LaFeTeO6 (space group P-31c), at a temperature of 300 K
functional: r2SCAN+U
frequency below which heat is carried in 100 nm grains (50%): 77 cm-1
frequency below which heat is carried in 100 nm grains (90%): 281 cm-1